Calculated properties

rhombohedral Y₂CoRu₃ [R3̄m] was studied in DFT (r2SCAN), where its energy of formation equals -0.26 eV per atom.

Within r2SCAN+rVV10, trigonal BaPb₂Cl₆ [P3̄1m] is found to have an energy of formation of -1.88 eV per atom.

Within DFT (r2SCAN), orthorhombic Mn₃B [Cmcm] is found to have an energy of formation of -0.22 eV per atom.

monoclinic RbK₃Au₂Sb₂ [Pm] was studied in r2SCAN+rVV10, where its energy of formation equals -0.58 eV per atom.

Within DFT (r2SCAN), Nb3VC2As2 [P3m1] is found to have an energy of formation of -0.70 eV per atom.

Sc2AgGa3 [Fmmm] was studied in DFT (r2SCAN), where its energy of formation equals -0.55 eV per atom.

monoclinic GdCrI₆ [C2] was studied in r2SCAN+U+rVV10, where its energy of formation equals -1.05 eV per atom.

tetragonal La₂YPt₂ [P4/mbm] was studied in DFT (r2SCAN), where its energy of formation equals -1.04 eV per atom.